DFT results

PtCu5Ga2 [Pbam]; r²SCAN; Fermi-level density of states: 0.31 per eV per atom
orthorhombic HfIr3Zn2 [Cmmm]; r²SCAN; Fermi-level density of states: 0.19 per eV per atom
trigonal Pt3CuAu2 [P-3m1]; r²SCAN; Fermi-level density of states: 0.46 per eV per atom
monoclinic CaYRhGe2 [C2/m]; r²SCAN; Fermi-level density of states: 0.41 per eV per atom
orthorhombic IrPd5Zn6 [Cmmm]; r²SCAN; Fermi-level density of states: 0.28 per eV per atom
trigonal Cs2RbNiBr6 [P-3m1]; r2SCAN+U+rVV10; Fermi-level density of states: 0.22 per eV per atom
Li3Pd [Fm-3m]; r²SCAN; Fermi-level density of states: 0.25 per eV per atom
monoclinic Gd2Fe12P7 [Pm]; r²SCAN; Fermi-level density of states: 0.47 per eV per atom
tetragonal Nb5IrPt4 [P4/mmm]; r²SCAN; Fermi-level density of states: 0.59 per eV per atom
orthorhombic CrCoIr2 [Amm2]; r²SCAN; Fermi-level density of states: 0.78 per eV per atom
orthorhombic HfGeSi [Cmcm]; r²SCAN; Fermi-level density of states: 0.23 per eV per atom
LaCo2Zn [Pmma]; r²SCAN; Fermi-level density of states: 0.44 per eV per atom
rhombohedral Sr3YSn6 [R-3c]; r²SCAN; Fermi-level density of states: 0.52 per eV per atom
tetragonal Zr2FeCo [P4/mmm]; r²SCAN; Fermi-level density of states: 0.50 per eV per atom
tetragonal CeMg [P4/mmm]; r²SCAN; Fermi-level density of states: 1.01 per eV per atom
monoclinic EuLu2Po4 [P2/m]; r2SCAN+rVV10; Fermi-level density of states: 0.055 per eV per atom